Computed values

* cobalt disilicide (Fm-3m), one excess Ir atom, kick-out configuration on an Co site: DFT (PBEsol) (remark: not checked against measurements) formation energy relative to the most stable Ir site in the extreme Co-rich limit, where a native defect has zero formation energy 0.07 eV, formation energy relative to the most stable Ir site in the extreme Si-rich limit, where a native defect has zero formation energy 0.92 eV, formation energy above that of the most favorable Ir site, for chemical potentials at the middle of their allowed range 0.49 eV